At the DFT-r2SCAN level, Ca6AuN3 in P21/m shows a N(EF) including spin-orbit coupling of 0.31 per eV per atom.
According to r2SCAN+rVV10, Sb4 Te1 Y5 in I4/m has a N(EF) including spin-orbit coupling of 0.22 per eV per atom.
At the r2SCAN+U level, Ac1 Co1 O4 Sr1 in Ama2 shows a N(EF) including spin-orbit coupling of 0.11 per eV per atom.
According to DFT-r2SCAN, Co1 Hf1 Pt1 Rh1 in Pmmm has a N(EF) including spin-orbit coupling of 0.39 per eV per atom and an atomization energy per atom with SOC of 6.03 eV/atom.
According to DFT-r2SCAN, Ag1 In6 Sn3 in P2₁/m has a N(EF) including spin-orbit coupling of 0.40 per eV per atom.
According to DFT-r2SCAN, Ca2 Ir1 N1 Zn1 in P4/mmm has a N(EF) including spin-orbit coupling of 0.25 per eV per atom and an atomization energy per atom with SOC of 3.98 eV/atom.
At the r2SCAN+U+rVV10 level, Cl8 Fe2 Sr1 Tl1 in C2/m shows a N(EF) including spin-orbit coupling of 0.70 per eV per atom.
According to DFT-r2SCAN, Al1 Fe4 Pt5 in P4/mmm has a N(EF) including spin-orbit coupling of 0.50 per eV per atom and an atomization energy per atom with SOC of 5.24 eV/atom.